Computed values

compound	space group	system	functional	remark	result
Y2RuZn	P4/mmm	-	OFR2	doubtful	mean Fermi velocity ⟨vF⟩ 4.660 10⁵ m/s
cubic Mg3Cd	Pm-3m, cubic	-	N12-SX	doubtful	mean Fermi velocity ⟨vF⟩ 11.97 10⁵ m/s
cubic Au3Rh	Pm-3m, cubic	-	hybrid DFT (HSE06)	-	mean Fermi velocity ⟨vF⟩ 5.300 10⁵ m/s
AuCu I	-	under uniaxial strain of -2.4% in the [001] direction	DFT (PBEsol)	doubtful	mean Fermi velocity ⟨vF⟩ 9.391 10⁵ m/s
Pd3Au	Cmmm	-	hybrid DFT (HSE06)	doubtful	mean Fermi velocity ⟨vF⟩ 3.567 10⁵ m/s
AuSbSn	F-43m	-	DFT (PBEsol)	-	mean Fermi velocity ⟨vF⟩ 6.977 10⁵ m/s; Voigt–Reuss–Hill shear modulus 11.65 GPa; Hill Young's modulus EH 33.31 GPa; c11 112.4 GPa; c12 62.77 GPa; c44 6.63 GPa
Y2PdAg	P4/mmm	+2% biaxial strain in the (110) plane	DFT (r2SCAN)	doubtful	mean Fermi velocity ⟨vF⟩ 5.154 10⁵ m/s; elastic strain energy 6.021 meV/atom
tetragonal TaAgGa2	P4/mmm, tetragonal	-	optB86b-vdW	doubtful	mean Fermi velocity ⟨vF⟩ 6.039 10⁵ m/s
hexagonal PtCuAl2	P-6m2, hexagonal	-	r2SCAN+rVV10	doubtful	mean Fermi velocity ⟨vF⟩ 7.066 10⁵ m/s
Ti3Pd	I4/mmm	-	DFT (PBEsol)	-	mean Fermi velocity ⟨vF⟩ 1.852 10⁵ m/s; Drude plasma energy ħω_p averaged over directions 3.901 eV; Drude ħω_p (ab-plane component) 4.409 eV; Drude plasma energy ħω_p along the c axis 2.600 eV; directionally averaged resistivity–mean free path product 10.54 10⁻¹⁶ Ω m²; basal-plane ρλ 8.840 10⁻¹⁶ Ω m²
trigonal tin ditelluride (SnTe2)	P-3m1, trigonal	-	rVV10	doubtful	mean Fermi velocity ⟨vF⟩ 8.106 10⁵ m/s
Ti2WPt	Fm-3m	-	DFT (PBEsol)	-	mean Fermi velocity ⟨vF⟩ 3.711 10⁵ m/s; Voigt–Reuss–Hill shear modulus 99.75 GPa; Hill Young's modulus EH 259.7 GPa; c11 364.3 GPa; c12 145.3 GPa; c44 93.74 GPa